Computed values

When glaserite-type Cs3NaMo2O8 is calculated with DFT-r2SCAN, the ρ is 4.30 g cm⁻³, the energy above the convex hull of competing phases is 4 meV/atom and the cohesive energy (E_coh) is 4.92 eV per atom.

When BaPd5 (P6/mmm) is calculated with DFT-PBEsol, the ρ is 9.91 g cm⁻³ and the density of states at the Fermi level is 0.93 per eV per atom. When it is measured, the density is 9.66 g/cm³ (CaCu5 type, X-ray density, X-ray powder diffraction).

We ran r²SCAN+rVV10 on HgZnO2 (P63/mmc) and found that its ρ is 9.34 g cm⁻³, its energy above the convex hull of competing phases is 49 meV/atom and its cohesive energy (E_coh) is 3.04 eV per atom.

We ran DFT-r2SCAN on ThHfAsTe2 (Cmcm) and found that its ρ is 8.87 g cm⁻³, its energy above the convex hull of competing phases is 161 meV/atom, its cohesive energy (E_coh) is 5.09 eV per atom and its density of states at the Fermi level is 0.36 per eV per atom.

When BaTa2O6 (Amm2) is calculated with DFT-r2SCAN, the ρ is 7.46 g cm⁻³, the energy above the convex hull of competing phases is 25 meV/atom and the cohesive energy (E_coh) is 7.12 eV per atom. Experiment gives BaTa2O6 (hexagonal, P6/mmm) a density of 7.65 g/cm³ (experimental density).

When CsNa5O3 (Cmc21) is calculated with DFT-r2SCAN, the ρ is 3.41 g cm⁻³ and the cohesive energy (E_coh) is 2.86 eV per atom.

When LuOCl (R-3m) is calculated with optB86b-vdW, the ρ is 6.85 g cm⁻³ and the energy above the convex hull of competing phases is -101 meV/atom.

We ran r²SCAN+rVV10 on CsSiN2H (Cm) and found that its ρ is 3.94 g cm⁻³, its energy above the convex hull of competing phases is 17 meV/atom and its cohesive energy (E_coh) is 4.32 eV per atom.

We ran DFT-r2SCAN on Rh2CuGe (Fm-3m) and found that its ρ is 10.88 g cm⁻³, its energy above the convex hull of competing phases is -41 meV/atom, its cohesive energy (E_coh) is 5.06 eV per atom and its density of states at the Fermi level is 0.36 per eV per atom.

We ran r²SCAN+rVV10 on PbI2 (R3m) and found that its ρ is 6.06 g cm⁻³ and its cohesive energy (E_coh) is 2.69 eV per atom. Experimentally, PbI2 (P-3m1) has a cohesive energy of 139.7 kcal/mol, or 2.019 eV per atom. Experimentally, PbI2 (hexagonal, P-3m1) has a density of 6160 kg/m³ (298 K).

When K2PtCl4 (P4/mmm) is calculated with r²SCAN+rVV10, the ρ is 3.52 g cm⁻³, the energy above the convex hull of competing phases is 16 meV/atom and the cohesive energy (E_coh) is 3.50 eV per atom. In experiments on it, the density is 3.38 g/cm³ (tetragonal, 298 K).

When NaHf4P5 (P63/mmc) is calculated with DFT-r2SCAN, the ρ is 7.69 g cm⁻³, the energy above the convex hull of competing phases is 30 meV/atom, the cohesive energy (E_coh) is 5.57 eV per atom and the density of states at the Fermi level is 0.35 per eV per atom.

When Ra2Sc2O5 (Pbcm) (no spin) is calculated with DFT-r2SCAN, the ρ is 6.77 g cm⁻³ and the cohesive energy (E_coh) is 6.10 eV per atom.

We ran DFT-r2SCAN on ThNi2Al3 (P6/mmm) and found that its ρ is 7.28 g cm⁻³, its energy above the convex hull of competing phases is -39 meV/atom, its cohesive energy (E_coh) is 5.00 eV per atom and its density of states at the Fermi level is 0.41 per eV per atom.

We ran r²SCAN+rVV10 on Rb2SiP2 (Ibam) and found that its ρ is 2.97 g cm⁻³, its energy above the convex hull of competing phases is -106 meV/atom and its cohesive energy (E_coh) is 3.32 eV per atom.

We ran DFT-r2SCAN on MgPdAg4Zn4 (R-3m) and found that its ρ is 8.79 g cm⁻³, its energy above the convex hull of competing phases is 43 meV/atom, its cohesive energy (E_coh) is 2.49 eV per atom and its density of states at the Fermi level is 0.28 per eV per atom.

When BaAuSn (Pnma) is calculated with DFT-r2SCAN, the ρ is 8.69 g cm⁻³, the energy above the convex hull of competing phases is 59 meV/atom, the cohesive energy (E_coh) is 3.65 eV per atom and the density of states at the Fermi level is 0.73 per eV per atom.

When InTaS2 (R-3m) is calculated with DFT-r2SCAN, the ρ is 6.93 g cm⁻³, the energy above the convex hull of competing phases is 107 meV/atom, the cohesive energy (E_coh) is 4.97 eV per atom and the density of states at the Fermi level is 0.39 per eV per atom.

We ran r²SCAN+rVV10 on B2 YbRh and found that its ρ is 12.28 g cm⁻³, its energy above the convex hull of competing phases is -90 meV/atom, its cohesive energy (E_coh) is 4.74 eV per atom and its density of states at the Fermi level is 1.79 per eV per atom.

We ran r²SCAN+U on CaFeO3 (R-3c) and found that its ρ is 4.46 g cm⁻³, its energy above the convex hull of competing phases is 9 meV/atom and its density of states at the Fermi level is 0.11 per eV per atom.

We ran r²SCAN+U on NaAgCrO5 (C2/c) and found that its ρ is 4.12 g cm⁻³ and its density of states at the Fermi level is 0.154 per eV per atom.

When NiAgSb2 (P-3m1) is calculated with DFT-r2SCAN, the ρ is 8.27 g cm⁻³, the cohesive energy (E_coh) is 3.26 eV per atom and the density of states at the Fermi level is 0.325 per eV per atom.

When CaCu (Pm-3m) is calculated with DFT-r2SCAN, the ρ is 3.91 g cm⁻³, the cohesive energy (E_coh) is 2.98 eV per atom and the density of states at the Fermi level is 0.738 per eV per atom. In the lab, CaCu (α, Pnma) shows a density of 3.52 g/cm³ (X-ray diffraction).

When Si3As2 (C2/m) is calculated with DFT-r2SCAN, the ρ is 3.42 g cm⁻³, the energy above the convex hull of competing phases is 42 meV/atom and the cohesive energy (E_coh) is 4.01 eV per atom.

When wurtzite-derived Zn3MoN4 is calculated with DFT-r2SCAN, the ρ is 5.97 g cm⁻³, the energy above the convex hull of competing phases is -128 meV/atom and the cohesive energy (E_coh) is 4.01 eV per atom.

When GdCuO3 (R-3c) is calculated with DFT-r2SCAN, the ρ is 8.24 g cm⁻³, the energy above the convex hull of competing phases is 44 meV/atom and the cohesive energy (E_coh) is 5.49 eV per atom.

We ran vdW-DF-cx on Cs2Cl (R-3m) and found that its ρ is 2.69 g cm⁻³ and its density of states at the Fermi level is 0.40 per eV per atom.

When ZrAlSn (P4/nmm) is calculated with DFT-r2SCAN, the ρ is 6.20 g cm⁻³, the cohesive energy (E_coh) is 4.49 eV per atom and the density of states at the Fermi level is 0.56 per eV per atom.

When Fe2TlP2 (I4/mmm) is calculated with DFT-r2SCAN, the ρ is 6.46 g cm⁻³, the cohesive energy (E_coh) is 3.82 eV per atom and the density of states at the Fermi level is 0.381 per eV per atom.

When Li2PdH6 (Fm-3m) is calculated with DFT-r2SCAN, the ρ is 2.83 g cm⁻³, the energy above the convex hull of competing phases is 46 meV/atom and the cohesive energy (E_coh) is 2.59 eV per atom.

When CsMoO2(PO4) (Fddd) is calculated with DFT-r2SCAN, the ρ is 4.16 g cm⁻³, the energy above the convex hull of competing phases is -12 meV/atom and the cohesive energy (E_coh) is 5.30 eV per atom.

We ran r²SCAN+rVV10 on CsBaBr3 (Pnma) and found that its ρ is 3.85 g cm⁻³, its energy above the convex hull of competing phases is 69 meV/atom and its cohesive energy (E_coh) is 3.78 eV per atom. Experiment gives CsBaBr3 (phase not stated) a density of 3.8 g/cm³ (single crystal, Eu-doped).